First-principles data

According to mBEEF, Tl2PdCuF6 (space group I4/mmm) has an electronic density of states near the Fermi level (within about 0.4 eV) of 0.304 states/eV per atom.
At the r²SCAN level, the neutral point defect V_Y in Rh2YAs2 (space group P4/nmm) (30 atoms/cell) shows an electronic density of states near the Fermi level (within about 0.4 eV) of 0.562 states/eV per atom.
According to r²SCAN, BiAuMgTe3 (space group P21/m) has an electronic density of states near the Fermi level (within about 0.4 eV) of 0.236 states/eV per atom.
According to HSE, the neutral point defect V_Hf (site 3 of 4) in Zr4Hf4C7N (space group Cm) (48 atoms/cell) has an electronic density of states near the Fermi level (within about 0.4 eV) of 0.228 states/eV per atom.
According to rVV10, IrCo2Al3 (space group P4/mmm) has an electronic density of states near the Fermi level (within about 0.4 eV) of 0.366 states/eV per atom, a near-EF spin polarization of 15.12 % and a maximum atom-resolved spin moment of 0.195 μB.
At the GGA-PBEsol level, the neutral point defect Co_Ti in Co2CrTi (space group P4/mmm) (32 atoms/cell) shows an electronic density of states near the Fermi level (within about 0.4 eV) of 0.867 states/eV per atom, a near-EF spin polarization of 41.39 %, a net spin magnetic moment per cell of 33.78 μB and a maximum atom-resolved spin moment of 2.120 μB.
At the TM level, the point defect Sr_Ti in δ′-Ti2N (space group I41/amd) (substituted fraction x = 1/20) shows an electronic density of states near the Fermi level (within about 0.4 eV) of 0.559 states/eV per atom.
At the GGA-PBEsol level, A15 Ta (remark: doubtful: the average over energy may be far from the value at the Fermi level itself, and can even change the other way) shows an electronic density of states near the Fermi level (within about 0.4 eV) of 1.089 states/eV per atom.